Computed values

compound, symmetry, case, method, remark, result, measured
rhombohedral Mg4Pt2Ag, "R-3m, #166", "(0001)-plane biaxial strain: -2.4%, cell clamped out of plane", r2SCAN, -, mean distance to the nearest neighbour 2.639 Å; shortest distance from Mg to its first shell of neighbours 2.604 Å; longest distance from Mg to its first shell of neighbours 3.378 Å, -
triclinic BeAg2GeTe3S, "P1, #1", -, HSE06, -, theoretical smallest direct gap 1.521 eV; median energy of the optical transitions 4.889 eV, -
Mo3Te4, R-3, +1% uniaxial strain along [0001], r2SCAN, -, lattice constant a 10.35 Å; lattice constant c 12.03 Å; density 7.132 g/cm³; mean distance to the nearest neighbour 2.715 Å; shortest distance from Te to its first shell of neighbours 2.740 Å; longest distance from Te to its first shell of neighbours 2.900 Å, "unstrained Mo3Te4 (R-3): a = 10.2, c = 11.65 Å"
NiIr2Cu5, Pmmm, -, PET-OMat-S (machine-learned potential), -, shear modulus (Hill average) 62.70 GPa; Young's modulus (Hill average) 169.5 GPa; Poisson's ratio (Hill average) 0.352; longitudinal speed of sound in a polycrystal 4.666 km/s; transverse speed of sound in a polycrystal 2.231 km/s; elastic Debye temperature 321.5 K, -
B2Al4N3As3, Cm, -, PET-OMAD-S (machine-learned potential), without LO-TO splitting, highest zone-center phonon frequency 1191 cm⁻¹, -
monoclinic TaOBr2I, "C2/m, #12", -, LDA, -, hole mass (harmonic mean over directions) 2.041 m_e, -
CdAuF5, P-1, -0.75% biaxial strain in the (001) plane, G0W0+BSE, -, binding energy of the lowest direct exciton 4.353 eV; energy of the lowest bright exciton 5.577 eV; refractive index at 589 nm with excitons 1.531, -
monoclinic Pb4Sn2S3Se3, "Cm, #8", "biaxial ε∥ = -0.5%, (100) plane", PET-OMAD-S (machine-learned potential), -, "energy relative to the unstrained cell 0.228 meV/atom; mean in-plane stress, positive in tension -0.270 GPa", -